TiRuIrAl (space group P4mm, #99), +3% uniaxial deformation along [001] | DFT-PBEsol | uniaxial stress, positive in tension 10.03 GPa
Cu2Sc2S3Se (space group C2, #5), -3% uniaxial deformation along [100] | DFT-PBEsol (remark: doubtful) | uniaxial stress, positive in tension -0.787 GPa
CuAu-I-type Ga2AsSb, uniaxial strain ∥ [001]: +4.5%, transverse dimensions constant | DFT-PBE (remark: doubtful) | uniaxial stress, positive in tension 3.546 GPa
CuIn3As2Se2 (space group P-4m2, #115), -3% uniaxial deformation along [110] | DFT-PBEsol (remark: doubtful) | uniaxial stress, positive in tension -1.017 GPa
wurtzite GaN (space group P63mc), -0.5% uniaxial strain along [0001] | DFT-PBEsol (remark: doubtful) | uniaxial stress, positive in tension -1.572 GPa
MgAu2Al (space group P6_3/mmc, #194), -3% uniaxial deformation along [0001] | DFT-PBE | uniaxial stress, positive in tension -4.826 GPa
CuIn2Sn2 (space group C2/c), -3% uniaxial strain along [010] | DFT-PBEsol (remark: doubtful) | uniaxial stress, positive in tension -1.110 GPa
Na2LaNdO4 (space group I-4m2, #119), uniaxial strain ∥ [110]: +3%, transverse dimensions constant | DFT-PBEsol (remark: doubtful: the cell may not be fully relaxed) | uniaxial stress, positive in tension 4.789 GPa
NiCuAl2 (space group P4/mmm, #123), uniaxial strain ∥ [001]: +3%, transverse dimensions constant | DFT-PBE (remark: doubtful) | uniaxial stress, positive in tension 4.443 GPa
NaCuSe (space group P4/nmm, #129), +2.4% uniaxial deformation along [110] | DFT-PBEsol (remark: doubtful) | uniaxial stress, positive in tension 0.827 GPa
Ge3Si3N8 (space group R3, #146), uniaxial strain ∥ [0001]: +1.5%, transverse dimensions constant | DFT-PBE | uniaxial stress, positive in tension 6.438 GPa